Task: estimate the r2SCAN+rVV10 on rescaled PBEsol geometries result for a foreign Mo atom on the (111) crystal face of copper in Fm-3m (unreconstructed, with the A step (close-packed, with a square microfacet), on the vicinal (557) surface with terraces 12.4 Å wide, one Mo per 7.6 Å of step, with Mo in place of a top-layer Cu atom at the step's foot) (remark: relaxed with another moment than this method's; a lower electronic state may be missing).
Answer: Mo site moment, m(Mo) 1.7 Bohr magnetons